DFT (r2SCAN) predicts that B(i) in monoclinic hafnium oxide (space group P21/c) (charge +3, atom: B with 4 O at 1.43 to 1.52 Å and 3 Hf at 2.36 to 2.56 Å, part of the defect) has a Bader charge of B (ground state) of 2.34 e.